Calculated properties

According to r2SCAN+rVV10, amorphous Si0.59P0.27Al0.14O2.06 (remark: a learned potential made the glass) has a material density of 2.364 g/cm3, a modulus of elasticity in tension of 64.7 GPa, an average number of nearest neighbors per cation of 4.04, a mean bond length of 1.616 Å and a formation energy E_f of -2.80 eV/atom.